According to PBEsol, a neutral indium antisite on the tellurium site (next to 2 In, 1 La and 3 Sr) in Sr₂LaInTe₄ [P2/m, no. 10] (32-atom cell, from the pure elements) has a defect formation enthalpy ΔHf of 3.22 eV. At the r2SCAN level, a neutral hafnium vacancy (next to 9 Ag and 1 Pd) in Hf₂PdAg₃ [P4mm, no. 99] (24-atom cell, from the pure elements) shows a defect formation enthalpy ΔHf of 1.37 eV. According to HSE06, a neutral oxygen vacancy (1-fold site) in CdVO₃ [Pnma, no. 62] (40-atom cell, from the pure elements) has a defect formation enthalpy ΔHf of 4.76 eV. According to PBEsol, a neutral nitrogen vacancy (site 2 of 2) in ScHf₅N₆ [C2/m, no. 12] (36-atom cell, from the pure elements) (remark: doubtful) has a defect formation enthalpy ΔHf of 3.55 eV. At the r2SCAN level, a neutral zinc vacancy (3-fold site) in MgScZn₃ [P2₁/m, no. 11] (40-atom cell, from the pure elements) shows a defect formation enthalpy ΔHf of 1.70 eV. At the PET-OMat-S (machine-learned potential) level, a neutral interstitial helium atom in LuCuO₂ [P6₃/mmc, no. 194] (32-atom cell, from the pure elements) shows a defect formation enthalpy ΔHf of 0.48 eV. According to HSE06, a neutral N vacancy (site 2 of 2) in TaWN [P31m] (27-atom cell, from the pure elements) (remark: doubtful: it includes the strain energy of another functional's geometry) has a defect formation enthalpy ΔHf of 2.24 eV. At the HSE06 level, a neutral bismuth antisite on the palladium site in SrPd₄Bi₂ [I4/mcm, no. 140] (28-atom cell, from the pure elements) (remark: doubtful: it includes the strain energy of another functional's geometry) shows a defect formation enthalpy ΔHf of 1.26 eV. According to PET-OMat-S (machine-learned potential), a neutral selenium antisite on the tungsten site in TaWSe₄ [P6̄m2, no. 187] (24-atom cell, from the pure elements) (remark: doubtful: it includes the strain energy of another functional's geometry) has a defect formation enthalpy ΔHf of 4.08 eV. According to rMS-RPBEl, a neutral lanthanum vacancy (14-fold site) in La₃Pt₂Pd₂Ge₄ [Immm, no. 71] (33-atom cell, from the pure elements) (remark: doubtful: it includes the strain energy of another functional's geometry) has a defect formation enthalpy ΔHf of 4.40 eV. According to PBEsol, a neutral indium vacancy (site 1 of 2) in Pd₁₅AuIn₄ [P4/mmm, no. 123] (40-atom cell, from the pure elements) has a defect formation enthalpy ΔHf of 3.55 eV. At the r2SCAN level, a neutral Ga-on-Li antisite (site 1 of 2) in Li2InGaSe4 [I-4] (40-atom cell, from the pure elements) shows a defect formation enthalpy ΔHf of 3.27 eV.